Sc2MgSi2 (space group P4/mbm), (1 0 0) surface plane | r2SCAN | surface energy: 1.5 J/m2
nickel orthoarsenate (space group Cmce), (1 1 0) surface plane | r2SCAN+U+rVV10 | surface energy: 1.5 J/m2
Mg4ZnTe5 (space group R3m), (11-26) surface plane | r2SCAN+rVV10 | surface energy: 0.6 J/m2
Zr3N2 (space group R-3c), (10-14) surface plane | r2SCAN+rVV10 | surface energy: 2.5 J/m2
Ni3Be2Si (space group P-3m1), (10-10) surface, no spin | PBEsol | surface energy: 2.2 J/m2
K2SiAs2 (space group Ibam), (0 1 0) surface plane | r2SCAN | surface energy: 0.2 J/m2
ThAsTe (space group P4/nmm), (0 0 1) surface plane | r2SCAN | surface energy: 0.3 J/m2
Al8SiO14 (space group Pmc21), (0 0 1) surface plane | r2SCAN (remark: may be polar) | surface energy: 1.5 J/m2
PtS2 (space group R-3m), (0001) surface | r2SCAN+rVV10 | surface energy: 0.2 J/m2
TiNb3O6 (space group R-3), (10-11) surface plane | r2SCAN+U+rVV10 | surface energy: 1.1 J/m2
Fe7Co (space group Im-3m), (1 1 0) surface plane | r2SCAN | surface energy: 2.6 J/m2
Ti3SnO8 (space group Cmmm), (0 1 0) surface plane | r2SCAN | surface energy: 0.7 J/m2
Ba2CaO3 (space group P-3m1), (10-12) surface plane | r2SCAN | surface energy: 0.4 J/m2
W2AlB2 (space group Cmmm), (0 4 1) surface plane | r2SCAN | surface energy: 2.4 J/m2
Ca3Nb4O12F2 (space group R-3m), (12-32) surface plane | r2SCAN | surface energy: 1.0 J/m2
CsPd4Sb12 (space group Im-3), (1 1 0) surface plane | r2SCAN | surface energy: 0.4 J/m2